At the PET-OMat-S (machine-learned potential) level, an α-Sr₂VO₄(001) slab (6.3 Å thin film) shows a surface energy σ of 0.59 J/m^2.

According to PET-OMAD-S (machine-learned potential), an In₃PAs₂(010) slab [Imm2, No. 44] (6.3 Å thin film) has a surface energy σ of 0.57 J/m^2.